Computed values

compound	system	theory	remark	result
α-cristobalite SiO2(101) with 4.9 single silanols per nm²	N atom (in C6H14NSi; bonded to 2 C and Si; accepting an H bond from O) of the adsorbed product of the step O-H* + SiMe3(NC4H8) → O-SiMe2(NC4H8)* + CH4, coverage 0.61 per nm²	PBEsol ΔSCF on r²SCAN+rVV10 geometries	its lab check passed, but had no case like this; the product may have lower forms	EB(N 1s) (adsorbate-free surface E_vac = 0, calibrated to one experimental line) 404.43 eV
Zr(NMe2)4 adsorbed on bare C54-TiSi2(001)	coverage 0.64 per nm², intact	rev-vdW-DF2	the thin slab distorts; the surface is metastable, as it has a lower form; a bond of the surface opens	length of the shortest adsorbate-to-surface Zr-Si bond 2.70 angstrom
amorphous In-Zn oxide (In:Zn = 1:1)	O atom (bonded to 2 In and 1 Zn; 3.60 Å from the defect) at an O vacancy (charge 0; the missing O was bonded to 3 In; nearest metals In at 1.8 Å, In at 1.9 Å, In at 2.7 Å, Zn at 3.0 Å and Zn at 3.3 Å)	r²SCAN	such values missed their lab check; a learned potential made the glass	¹⁷O quadrupole coupling C_Q (eQV_zz/h) 4.40 MHz; quadrupolar asymmetry parameter ηQ 0.56
gas-phase ligand exchange Ir(CH2CHCHCH2)Cp + AlH3 → IrH(CH2CHCHCH2) + AlH2Cp	-	ωB97X-D3(BJ)	-	entropy of reaction at 298 K and 1 bar 51.4 J/(mol K); ZPE contribution to the enthalpy of reaction 0.8 kJ/mol
a-InGaZnO4 at a low density of 5.24 g/cm³	O atom (bonded to 1 In and 2 Ga; 3.97 Å from the defect) at an O vacancy holding one H (charge -1; as H on metal; the missing O was bonded to 1 In and 2 Zn; nearest metals Zn at 1.9 Å, In at 2.4 Å, Zn at 2.8 Å, Ga at 3.2 Å and Ga at 3.4 Å)	LAK on r²SCAN geometries	such values missed their lab check; a learned potential made the glass; metals trap two of the electrons, and in HSE06 such forms are almost never as stable as charge +1	¹⁷O quadrupole coupling C_Q (eQV_zz/h) 4.91 MHz
migration of the O atom deeper into Rh at its (111) surface	1.8 O atoms/nm², from its most stable site on the surface to that up to 2.15 Å deep	RPBE on rescaled rev-vdW-DF2 geometries	-	ZPE-uncorrected overall barrier 3.37 eV
O3* dissociation to O2* + O* on O/Ru(0001) with an initial coverage of 9.8 O atoms/nm²	1.02 nm² cell	rev-vdW-DF2	this method missed its lab check on clean surfaces' barriers; no saddle was found on the path	ΔE from the separately adsorbed products to the top of the proposed path 2.14 eV; maximum energy along the proposed reaction path, relative to the gas-phase reactant -2.65 eV
otherwise H-covered Si(110)	gain peak (mostly the Ge-H stretch of GeH bonded to two Ge) in the infrared difference spectrum (after less before, reacting groups only, field normal to the surface, 20 cm-1 line width) of the step GeH3* → GeH* + H2(g) (at two bonded surface atoms (Ge-GeH3 and Ge-H)), 1.3 nm² cell	r²SCAN+rVV10	the product may have lower forms	harmonic frequency 1921 1/cm
amorphous gallium zinc oxide with an atomic Ga:Zn ratio of 1:1	Ga atom (bonded to 4 O at 1.84 to 1.89 Å) (the lower in coupling of 2 such), defect-free, quenched sample 2	r²SCAN with semicore states	such values missed their lab check; a learned potential made the glass	⁷¹Ga C_Q -18.2 MHz
HfCp2Me2 adsorbed on bare Cu(111)	coverage 1.14 per nm², intact	vdW-DF2	the same calculation in r2SCAN+rVV10 missed its lab check	Ead (negative values indicate attraction to the surface) -0.60 eV
Na atom inserted into amorphous SiOCN containing 11% H	Fermi level at mid-gap	r²SCAN+rVV10 on r²SCAN geometries	not checked against measurements; the glass is a bond-switching model	equilibrium charge state 1 e
Rh on W's site in amorphous W39Si23N38	mean over sites	PBEsol on r²SCAN geometries	not checked against measurements; a learned potential made the glass; sites were chosen for an easy hop of the host's atom	energy barrier for hopping into an adjacent W vacancy 1.23 eV
zb-AlN:Zn,Si with Zn on 16.7% and Si on 16.7% of cation sites	stress-free, one quasi-random Al32Zn8Si8N48 cell	r²SCAN+rVV10	-	Bader charge of Al (average) 2.50 e; Bader charge of Si (average) 3.14 e; Bader charge of Zn (average) 1.09 e; Bader charge of N (average) -2.37 e
gas-phase dissociative ionization e⁻ + GeMe3(StBu) → GeMe3 + StBu⁺ (rearranged) + 2 e⁻	-	PBE0-D3(BJ)//ωB97X-D3(BJ)	not checked against measurements	thermodynamic energy threshold E_thr at 0 K 9.62 eV
Si-site vacancy at the Si/Ti-terminated surface of the FeB-type TiSi(010) slab	ideal cut	r²SCAN	not checked against measurements; uses lower magnetic states in which it wasn't relaxed; this ideal face wouldn't be stable in equilibrium	effective formation energy (stoichiometric bulk reference, 300 °C) 1.33 eV
gas-phase reaction Al(OiPr)3 → Al(OH)(OiPr)2 + propene	-	CCSD(T)//PBE0-D3(BJ)	not checked against measurements	ΔH_rxn at 298 K 53.8 kJ/mol
HNMe2 adsorbed on fluorinated β-Ga2O3(010), with 2.9 terminal F and 8.7 bridging F per nm²	coverage 0.73 per nm², intact	HSE06-D3//r²SCAN+rVV10	not checked against measurements; the surface is metastable, as it has a lower form	Ead (negative values indicate attraction to the surface) -2.20 eV
amorphous In-Ga-Zn oxide (In:Ga:Zn = 1:1:2)	O atom (bonded to 1 In, 1 Ga and 2 Zn at 1.89 to 2.15 Å), defect-free, quenched sample 5	LAK on r²SCAN geometries	such values missed their lab check; a learned potential made the glass	¹⁷O quadrupole coupling C_Q (eQV_zz/h) -2.95 MHz
transition state of the gas-phase reaction CoCp2 + Si(OH)(NH2)3 → Co(OSi(NH2)3)Cp + CpH	quartet path; second reactant: a molecular model of a silanol on nitride; surface modeled: silicon nitride	ωB97X-D3(BJ)	another of the model's groups binds in the highest saddle, which may lie too low	distance between the H and C atoms of the bond being made 1.33 angstrom; Mayer bond order (MBO) of the H–C bond being formed 0.55
bare c(4×4)β-reconstructed GaAs(001) surface	reaction Si2H6(g) → SiH3* + SiH3* (dissociative adsorption) at the two atoms of one dimer (bare As and bare As), the dimer is the middle one of its block, 1.28 nm² cell	HSE06-D3(BJ)//r²SCAN+rVV10	r2SCAN+rVV10 missed its lab check on barriers	Ea (relative to the adsorbed state) 1.83 eV; TS energy vs. separated reactants 1.26 eV; overall kinetic barrier (largest cumulative energy climb between any state and a later one) 1.83 eV
amorphous indium gallium oxide with an atomic In:Ga ratio of 1:1	O atom (bonded to 1 In and 2 Ga at 1.84 to 2.18 Å), defect-free, quenched sample 3	LAK on r²SCAN geometries	such values missed their lab check; a learned potential made the glass	¹⁷O quadrupole coupling C_Q (eQV_zz/h) 5.32 MHz
the aqueous cleavage of the Si-N bond of Si(NH2)3-NHSiH3 (a cluster model of silicon nitride) by HF2⁻ with NH4⁺	3 further explicit waters, etchant at 1 mol/L, its parts already together, associative path	ωB97M-V/C-PCM//B3LYP-D4	this method missed its lab check; probably overstates the barrier, as another protonated group would leave first; ωB97M-V's Si-N barriers are far below those from measured etch rates	Gibbs free energy of activation ΔG‡ at 25 °C for the greatest climb from the reactants or any previously reached minimum (whether or not on the path) 43.6 kJ/mol; common logarithm of the transition-state theory (TST) rate per bond per second with 1 molar pre-associated etchant at 25 °C 5.1
polar orthorhombic ZrO2 (space group 29) with cation-site Y at 6.25% and compensating O vacancies on 1.56% of the O sublattice	(001) film at +3% biaxial strain, one quasi-random Zr30Y2O63 cell, single domain, axis 1 the long one and 3 along the polarization as counted from fluorite	r²SCAN+rVV10	-	frozen-ion piezoelectric stress coefficient e33 0.53 C m⁻²; e33 (internal-strain contribution) -2.94 C m⁻²; clamped-ion elastic stiffness C33 386 GPa
hydroxylated ZrO2(-111) in the monoclinic phase, with 4.5 bridging OH/nm²	reaction C4H12NOSi* + H2 → C4H13NOSi + H* at a full inhibitor layer of bis(dimethylamino)dimethylsilane (bound by SiMe2(NMe2)2 + H* → SiC4H12N* + C2H7N; 2.3 per nm²), 1.33 nm² cell	r²SCAN+rVV10	-	partial charge of the reacting O atom at the transition state from Bader analysis -1.48 e; partial charge of the reacting N atom at the transition state from Bader analysis -1.45 e